Computed values

With r2SCAN ΔSCF on r2SCAN+rVV10 geometries, we obtain for a Ge atom (in Cl2Ge; bonded to 2 Cl, and to Ni of the surface) of reacted GeCl4 (split into Cl3Ge (on Ni and Si) and Cl (on Si)) on NiSi(010) (clean surface, Pnma indexing, b = shortest axis) (coverage 0.89 × 10¹⁴ cm⁻²) (remark: not checked against measurements; the thin slab distorts; the surface is metastable, as it has a lower form; a 3p hole stands in for the 3d one; other products may be lower) a Ge 3d5/2 BE shift from Ge with 4 bonded Cl neighbors in GeCl$_4$ vapor (WF of the adsorbate-free surface added) of -4.27 eV, an initial-state Ge 3d5/2 binding energy shift (vs. Ge bound to 4 Cl in gaseous GeCl$_4$, work function of the adsorbate-free surface added) of -1.15 eV and a core-hole screening part of ΔE$_B$(Ge 3d5/2) relative to Ge coordinated by 4 Cl in GeCl$_4$(g), with the adsorbate-free work function Φ added of -3.12 eV.
With PBEsol ΔSCF on r2SCAN+rVV10 geometries, we obtain for a Ge atom (bonded to 3 Cu of the surface) of reacted GeCl2 (split into Ge (on Cu) and 2 × Cl (on Cu)) on bare Cu(111) (coverage 1.14 per nm²) (remark: not checked against measurements; a 3p hole stands in for the 3d one; other products may be lower) a Ge 3d5/2 BE shift from Ge with 2 bonded Cl neighbors in GeCl$_2$ vapor (WF of the adsorbate-free surface added) of -4.98 eV.
With HSE06 ΔSCF on r2SCAN+rVV10 geometries, we obtain for a Ge atom (in GeH2; bonded to 2 H, and to O and Si of the surface) of reacted GeH2 (turned into GeH3O (with OH from the slab, on Si)) on α-cristobalite SiO2(101) with 4.9 single silanols per nm² (coverage 0.61 per nm²) (remark: not checked against measurements; a 3p hole stands in for the 3d one; other products may be lower) a Ge 3d5/2 binding energy shift relative to Ge bonded to 2 H in gas-phase GeH$_2$ of -1.08 eV.
Calculations on a Ge atom (in GeH3; bonded to 3 H, and to Si of the surface) of reacted GeH4 (split into GeH3 (on Si) and H (on Si)) on p(2×2) asymmetric-dimer reconstruction of clean Si(100) (coverage 0.85 × 10¹⁴ cm⁻²) with PBEsol ΔSCF on r2SCAN+rVV10 geometries (remark: not checked against measurements; a 3p hole stands in for the 3d one; other products may be lower) yield a Ge 3d5/2 binding energy shift relative to Ge bonded to 4 H in gas-phase GeH$_4$ of -1.84 eV.
Calculations on a Ge atom (in GeH3; bonded to 3 H, and to 2 Ni of the surface) of reacted GeH4 (split into GeH3 (on Ni) and H (on Ni)) on clean NiAl(110) surface (coverage 1.08 × 10¹⁴ cm⁻²) with PBEsol ΔSCF on r2SCAN+rVV10 geometries (remark: not checked against measurements; a 3p hole stands in for the 3d one; other products may be lower) yield a Ge 3d5/2 BE shift from Ge with 4 bonded H neighbors in GeH$_4$ vapor (WF of the adsorbate-free surface added) of -2.50 eV.